First-principles data

2H-niobium(IV) selenide, bands: r2scan | r²SCAN | width W of the frontier d bands 5.34 eV | strongest hopping in the frontier d bands 0.847 eV | spread of the frontier d orbitals' levels 2.25 eV
Zn3AgO4 in P4_2/mmc, #131, bands: r2scan | r²SCAN | width W of the frontier d bands 1.00 eV | strongest hopping in the frontier d bands 0.167 eV | spread of the frontier d orbitals' levels 0.00 eV